DFT results

Compound & Symmetry & Case & Method & Remark & Result \\
\hline
La$_5$Zn$_3$ & P4/mmm & Al-on-Zn substitution (site 1 of 2), 1 out of 12 & PBEsol & - & density of states within about 0.4 eV of the Fermi level 1.025 states/eV per atom \\
PtSi$_2$ & Pnnm & - & PET-MAD-S 1.6 (machine-learned potential) & - & formation energy -0.45 eV/atom \\
Ti$_3$In$_2$Se$_6$ & C2/m & - & r²SCAN & - & density of states within about 0.4 eV of the Fermi level 0.633 states/eV per atom \\
BaIr$_2$Sn$_2$ & - & (010) slab, slab thickness of about 12 Å, surface indexed in the ordered cell & r²SCAN & - & computed band gap 0.00 eV \\
Pt$_3$Ni & R$\bar{3}$m & - & SevenNet-l3i5 (machine-learned potential) & - & volume 14.5 Å³/atom \\
TaNb$_2$W$_5$ & I4/mmm & neutral Nb vacancy, supercell size: 32 atoms, reference: pure elements & MS0 & doubtful: it includes the strain energy of another functional's geometry & formation energy 5.44 eV \\
La$_2$Zn$_3$Ag$_5$ & C2 & - & r²SCAN & - & formation energy -0.22 eV/atom \\
Rh$_2$NiAl & Fm$\bar{3}$m & - & HSE06 & doubtful: it includes the strain energy of another functional's geometry & formation energy -0.78 eV/atom \\
HfO$_2$ & Pca2$_1$ & W-on-Hf substitution, 1 out of 8 & evGW0@r2SCAN & - & computed gap between filled and empty levels 3.025 eV \\
YRh$_2$PdGa$_4$ & R$\bar{3}$m & neutral Pd vacancy, supercell size: 32 atoms, reference: pure elements & PET-MAD-S 1.6 (machine-learned potential) & - & formation energy 0.94 eV \\
GaAl$_7$Sb$_8$ & Pmm2 & - & r²SCAN & - & volume 29.5 Å³/atom \\
Ba$_3$Sr$_3$Ca(0001) surface & P6$_3$/m & 10.3 Å thick & r²SCAN & - & surface energy 0.36 J/m2 \\